First-principles data

According to TASK, C on O's site with added F near the interface of amorphous SiO2 on amorphous InGaZnO4 (model 2) (2.0 Å into the amorphous InGaZnO4 from interface 1) (remark: one site in one model; shallow levels aren't counted; includes a wider rearrangement of the stack) has a stable charge with the Fermi level at the VBM of amorphous InGaZnO4 of 3 e and a stable charge with the Fermi level at the CBM of amorphous InGaZnO4 of 1 e.

At the TASK level, N-decorated O vacancy near the interface of amorphous Al2O3 on amorphous InGaZnO4 (in the amorphous Al2O3, 2.0 Å away from interface 1) (remark: one site in one model; shallow levels aren't counted; includes a wider rearrangement of the stack) shows a stable charge with the Fermi level at the VBM of amorphous InGaZnO4 of 3 e and a stable charge with the Fermi level at the CBM of amorphous InGaZnO4 of -1 e.